At the DFT-PBE level, the (010) surface of Ag2Cd in Immm (8.3 Å film) shows a surface energy σ of 0.79 J/m2.
At the PBE0@PBE level, a (100)-oriented surface of Ga<sub>3</sub>As<sub>2</sub>Sb in Imm2 (6.2 Å slab) shows an IP of 5.53 eV.